DFT results

* FeNiS4 (P2/m), (110) surface, 8.1 Å film: LDA (remark: doubtful) theoretical band gap 0.0 eV
* W2SSe3 (No. 10), 2D form, 1 monolayer: GLLB-SC theoretical smallest direct gap 2.311 eV
* (1 0 0) tetragonal rutile vanadium dioxide surface, film thickness 11.3 Å: r2SCAN+rVV10 density of states within about 0.2 eV of the Fermi level 0.329 states/eV per atom, spin polarisation near the Fermi level 100 %
* hcp Cd (P63/mmc), (0001) surface, 15.9 Å film: PBE (remark: doubtful) density of states within about 0.2 eV of the Fermi level 0.271 states/eV per atom
* RbMo3Te3 (No. 176), point defect Cs(Rb), 1 in every 4 substituted: LDA theoretical gap between filled and empty levels 0.000 eV
* LaSi2NbO8 (No. 119): MACE-MPA-0 (machine-learned potential) (remark: without LO-TO splitting) highest zone-center phonon 986 cm⁻¹
* GaAlAs2 (No. 156), neutral point defect H(i), 36 atoms/cell: vdW-DF-cx (remark: doubtful) net spin moment of the cell 0.358 μB, largest spin moment on one atom 0.088 μB
* PbGeS3, 2D form: PBE+D3(BJ) electron affinity 3.5 eV
* indium arsenide (InAs), point defect Mg(In), 1 in every 16 substituted: SevenNet-0 (machine-learned potential) substitution energy -0.8 eV
* Fe2CoPd (No. 123): PBE lattice constant a 2.739 Å, lattice constant c 6.758 Å, density 9.075 g/cm³, mean distance to the nearest neighbour 2.515 Å, shortest distance between two atoms 2.456 Å
* magnesium aluminate (MgAl2O4) (No. 160), point defect Sn(Al) (4-fold site), 1 in every 8 substituted: PBEsol lattice constant a 5.770 Å, lattice constant c 14.46 Å, mean distance from the doped site to its 4 nearest neighbours 2.090 Å, change in volume per atom 5.051 %
* (0 0 1) Ru3Rh surface (No. 63), film thickness 8.6 Å: PBEsol density of states within about 0.2 eV of the Fermi level 1.209 states/eV per atom
* Tl3VSeS3 (No. 160): MACE-MPA-0 (machine-learned potential) formation energy -0.6 eV per atom
* Li2TaNbO6 (No. 146): HSE03 (remark: doubtful: it includes the strain energy of another functional's geometry) energy of mixing from LiTaO3 and LiNbO3 in the R3c structure 2.119 meV/atom
* barium zinc oxysulfide (BaZnOS) (No. 63), (1 0 0) surface, film thickness 9.8 Å: revTPSS ionization energy 4.5 eV
* antiferrodistortive strontium titanate, neutral point defect Li(i), 40-atom cell, chemical potentials of the pure elements: PBEsol formation energy 0.8 eV